harmonic transition-state theory on r2SCAN+rVV10//rev-vdW-DF2 gives Ni(CH₃N(CH₂)CH₂CH₂N(CH₃)CH₃)* → Ni* + CH₃N(CH₂)CH₂CH₂N(CH₃)CH₃* on the Al-terminated Ni₂Al₃(101̄1) surface (remark: the same calculation in rev-vdW-DF2 missed its lab check on barriers; the surface itself rearranges) a log10 of the forward rate coefficient in s⁻¹ at 200 °C of 0.2, a log10 of the forward rate coefficient in s⁻¹ at 300 °C of 2.5 and a log10 of the forward rate coefficient in s⁻¹ at 400 °C of 4.0.
r²SCAN predicts that O vacancy in the vicinity of the a-SiO₂/a-La₂O₃ interface (5.9 Å into the amorphous SiO2 from interface 1, total charge 0, reaction: Si-Si + HF → Si-F + H-Si) (remark: one path at one site in one model; an end point may not be fully relaxed; not checked against measurements) has a formation energy of the initial state from the neutral site and gas-phase HF of -0.28 eV, an ETS relative to neutral site + HF(g) of 0.67 eV and a final-state energy relative to the isolated neutral site and gas-phase HF of -2.13 eV.
r2SCAN+rVV10//rev-vdW-DF2 gives the reaction Rh(C2H4)2(acac)* → Rh(CH3C(O)CHC(CH2)O)(C2H4)2* + H* on Rh(111) precovered with 10.2 O per nm² (1.57 nm² cell, acac: acetylacetonate) (remark: the same calculation in rev-vdW-DF2 missed its lab check on clean surfaces' barriers; the energy of spin polarization is rev-vdW-DF2's; the slab's lower magnetic state isn't used; it binds differently on the clean surface) a ΔETS relative to the clean surface (gas-phase reference for both) of 2.04 eV.
LAK on r2SCAN geometries gives a Ga atom (bonded to 5 O at 1.84 to 2.30 Å) in a-GaZnO (Ga:Zn = 2:1) (pristine, quenched model 8) (remark: such values missed their lab check; a learned potential made the glass) a nuclear quadrupole coupling constant C_Q of ⁷¹Ga of -14.6 MHz.